DFT results

r2SCAN molecular dynamics gives one impact of a neutral 35 eV Ar atom on Cl-passivated 2×1 Si(100) surface with each dimer atom capped by a single Cl (incident along the normal, on a line that passes 1.91 Å from Si 1.2 Å below the top and 0.14 Å from Si 2.5 Å below the top, slab at 0 K) (remark: the slab is thin for this impact; one trajectory, not a mean) a greatest depth of the Ar (below the host's highest atom, negative above it) of 4.12 Å.

HSE06 on r2SCAN geometries gives an In atom (neighbours O at 2.06, 2.15, 2.23, 2.25, 2.27 and 2.33 Å; nearest metal Ga at 2.96 Å; 2.87 Å from the defect) at interstitial H (charge 0; as H on metal; nearest metals Zn at 1.7 Å, Ga at 2.2 Å, Ga at 2.7 Å, In at 2.9 Å and Zn at 3.2 Å) in a-InGaZnO4 (cooling rate 3 K/ps) (remark: a learned potential made the glass; this form is never the stable one in HSE06) a net s spin on the atom (in its PAW sphere) of -0.002 electrons, a net p spin on the atom (in its PAW sphere) of -0.002 electrons and a net d spin on the atom (in its PAW sphere) of 0.000 electrons.